Calculated properties

r2SCAN+rVV10 gives a Si atom (in Cl3Si; bonded to 3 Cl, and to Mg of the surface) of the adsorbed product of the step Si2Cl6 → SiCl3* + SiCl3* (SiCl3 = trichlorosilyl) on bare MgO(100) surface (adsorbed at an areal density of 0.71/nm²) (remark: the product may have lower forms) a minimum bond distance r$_{min}$(Si–Cl) of 2.11 Å, a longest Si–Cl bond of 2.19 Å, a d(Si–Mg_surf) of 2.82 Å and a vertical position with respect to the top non-H surface atom prior to adsorption of 2.8 Å.